Computed values

Al2GeS (I-42d), -0.5% (110) biaxial strain by HSE06 => lattice constant a 5.565 Å, lattice constant c 11.27 Å, density 3.019 g/cm³, mean distance to the nearest neighbour 2.416 Å, shortest distance from Ge to its first shell of neighbours 2.419 Å, longest distance from Ge to its first shell of neighbours 2.423 Å
TaV2Ir3Rh3Zn3 (Imm2) by AM05 => computed band gap 0.00 eV